DFT results

Within HSE06+BSE, orthorhombic ZnSiN2 (space group Pna21, no. 33) is found to have a refractive index at 589 nm including excitonic effects of 2.297. Experimentally, ZnSiN2 (Pna21) has a refractive index of 2.205 (film, at 676.4 nm, along c, TE max guided mode, assumed to be n_z).
Y2CaO4 (space group Fd-3m, no. 227) was studied in HSE06+BSE, where its refractive index at 589 nm including excitonic effects equals 1.978.
AgScO2 (space group P3m1, no. 156) was studied in HSE06+BSE, where its refractive index at 589 nm including excitonic effects equals 2.376.
Within HSE06+BSE, YAlO3 (space group Pnma) (+0.5% biaxial strain in the (001) plane) is found to have a refractive index at 589 nm including excitonic effects of 2.027. As measured, unstrained YAlO3 (Pnma) has a refractive index of 1.938 (at 589 nm).